Formula, Space group, System, Method, Remark, Result
single H2O inserted into amorphous In-Ga-Zn oxide (1:4:1 cation ratio) as an intact molecule or an OH pair, -, "Fermi level at the conduction band minimum, against water vapour", HSE06 (relaxed in HSE06), "a learned potential made the glass; not checked against measurements, and a related check on crystals missed; without dispersion", "standard deviation over near-void sites of the q = 0 formation energy, incorporated as two hydroxyl groups 0.35 eV; formation-energy standard deviation over sites beside voids, charge 0, non-dissociated molecule 0.23 eV"
Hf at the Σ19 symmetric tilt grain boundary of bcc Mo with boundary plane (116) and tilt axis [1-10], -, one solute atom per 0.61 nm², RPBE, the same calculation in r2SCAN missed its lab check, "impurity segregation energy from substitutional solution in bulk molybdenum, energetically most favourable site (negative if bound) -1.14 eV"
reaction Zr(CH3CH(CH2)CH3)Br3* → Zr(CH3C(CH2)CH3)Br3* + H* on Al-terminated D023-ZrAl3(110), -, -, rev-vdW-DF2, "this method missed its lab check; the barrier may be too low, as DFT didn't follow the whole path", activation energy from the adsorbed reactant 0.53 eV
reaction NiCp2* → Ni(Cp)* + (Cp)* on Ni/Si-terminated NiSi(111) precovered with 1.3 (Cp) per nm², -, 1.54 nm² cell, optB88-vdW//rev-vdW-DF2, the same calculation in rev-vdW-DF2 missed its lab check on clean surfaces' barriers; the saddle is mainly another motion than the bond's breaking; the clean surface's value is doubtful, "coverage-induced shift of the transition-state energy from its clean-surface value, both relative to the gas phase -0.08 eV"
rutile tin dioxide, P4_2/mnm, "Al_Sn-Ta_Sn pair, charge +1, spin 1/2, about Cs symmetry, nucleus: Sn with 6 O at 2.03 to 2.25 Å, 2.25 Å from the atom with the most spin", PBEsol on HSE06 geometries, -, Voronoi spin population of the atom -0.005 electrons
monoclinic hafnium oxide, P2_1/c, "Sc_Hf-Ta_Hf pair, charge -1, spin 1/2, about C1 symmetry, nucleus: O with 3 Hf at 2.13 to 2.25 Å and 1 Ta at 2.18 Å, 2.18 Å from the atom with the most spin", DD-PBE0 on HSE06 geometries, -, ¹⁷O A_iso 0.53 MHz; uniaxial hyperfine constant b of the oxygen-17 nucleus (A∥ = a + 2b) -4.26 MHz; Voronoi spin population of the atom 0.043 electrons
amorphous Ga-Zn-O with Ga:Zn = 1:5, -, "Zn atom (bonded to 3 O and 1 H; to 4 O without the defect; 1.68 Å from the defect) at an O vacancy holding one H (charge +1; as H on metal; the missing O was bonded to 1 Ga and 2 Zn; nearest metals Zn at 1.7 Å, Zn at 1.8 Å, Ga at 2.9 Å, Zn at 3.0 Å and Zn at 3.5 Å)", r2SCAN meta-GGA, "not checked against measurements; a learned potential made the glass; without the cell's charged background, about 0.2 eV higher per unit of positive charge; with the core hole its sign may differ", "initial-state Zn 1s binding energy relative to the average for zinc in the defect-free film 0.76 eV; initial-state contribution to the Zn 1s binding energy shift, referenced to the same atom with no defect present 0.31 eV"
fluorine interstitial near the heterointerface of an amorphous HfO2 film on amorphous InGaZn4O7, -, "0.4 Å into the amorphous InGaZn4O7 from interface 2, bonded to 2 Hf at charge +1, bonded to 1 Hf at charge -1", r2SCAN meta-GGA, one site in one model; a metastable level in HSE06; the glass itself may hold the carrier; includes a wider rearrangement of the stack; the defect moves or rebonds away from this site; not converged with the cell's size; its depth differs with its charge; the same calculation in HSE06 missed its lab check, Fermi level above the amorphous InGaZn4O7 VBM at which charge states 0 and -1 have equal formation energy 0.24 eV
loss of H⁺ from [Y(C5H7O2)(H2O)6]²⁺ to form [Y(C5H7O2)(OH)(H2O)5]⁺ in aqueous solution, -, "ligand, in any protonation state: acetylacetonate", ωB97M-V/SMD//B3LYP-D4 with 12 explicit outer waters, this method missed its lab check; the method's mean absolute error on like measurements is 1.6 log units, pK_a at 25 °C 7.6; standard Gibbs free energy of reaction at 25 °C 43.2 kJ/mol
the gas-phase dissociation RhCp(PH3) → Rh(PH3) + Cp, -, -, CCSD(T)//ωB97X-D3(BJ), not checked against measurements; a ground state's spin is unsure, ΔE_diss(0 K) 3.11 eV
amorphous Si44O66 cell representing SiOₓ at x = 1.5, -, "reaction Si-Si + HCl → Si-Cl + H-Si of one molecule with one Si-Si bond, at one 2.42 Å bond picked for a low product, with the attacked Si bonded to 2 O and 2 Si, and the leaving Si to 2 O and 2 Si at angles of 102°, 111° and 117° to the bond", PBE0-D3(BJ) on r2SCAN+rVV10 geometries, not checked against measurements; the glass is a bond-switching model, relative energy ΔE of the reactant complex (free gas + empty glass = 0) -0.16 eV
the reaction (CH3)2NNH2* → CH3N(CH2)NH2* + H* on Ru(0001) precovered with 1.3 dmpd per nm², -, "1.59 nm² cell, dmpd: 2,4-dimethylpentadienyl", RPBE//rev-vdW-DF2, -, activation energy from the adsorbed reactant 0.84 eV
hexagonal zinc oxide, P6_3mc, "wurtzite structure, in biaxial tension in (10-10), equal strains in the plane, free along its normal", DFT (PBEsol), not checked against measurements; in r2SCAN an instability sets in before the peak, theoretical strength σth under biaxial loading (first maximum of true stress vs. strain) 21.7 GPa; biaxial engineering strain at peak stress 14.6 %
Sc-O bond-breaking step in wet etching of Sc2O3 (modeled by the ScF2(H2O)-OSc(OH)2(H2O) cluster) by liquid water, -, "3 further explicit waters, in pure water, hydrolysis", PBE0-D3(BJ)/SMD//B3LYP-D4, "this method missed its lab check; the change with temperature is unreliable; the metal has fewer neighbors than in many solids, so may react far more easily than its film; the metal may hold too few waters; ωB97M-V's barriers on metals are below measured ones; forms with a further bridge, which can be much lower, were left out", log10(k_Eyring/s⁻¹) per bond at 80 °C in pure water 6.7; log10(k_Eyring/s⁻¹) per bond at 160 °C in pure water 7.6
diamond cubic silicon, Fd-3m, "In_Si-Co_i pair, charge 0, spin 1, about C3v symmetry, nucleus: Si with 4 Si at 2.34 to 2.37 Å, 4.53 Å from the atom with the most spin, mean of 6 alike", HSE06 hybrid DFT, the isotropic part lacks core polarization, ²⁹Si principal hyperfine coupling constant (smallest in magnitude) -3.88 MHz; intermediate-magnitude principal value of the ²⁹Si hyperfine tensor -4.09 MHz; largest-magnitude principal component of A(²⁹Si) -5.30 MHz
non-crystalline In–Ga–Zn oxide with [In]:[Ga]:[Zn] = 3:2:1, -, "O atom (bonded to 2 In and 2 Ga; 2.80 Å from the defect) at interstitial H (charge -1; as a hydroxyl; nearest metals Ga at 2.5 Å, Ga at 2.6 Å, Ga at 2.6 Å, In at 2.8 Å and In at 2.8 Å)", LAK on r2SCAN geometries, "such values missed their lab check; a learned potential made the glass; it may ionize in a larger cell; metals trap two of the electrons, and in HSE06 such forms are almost never as stable as charge +1; includes a lasting rearrangement of the glass", C_Q(¹⁷O) -2.16 MHz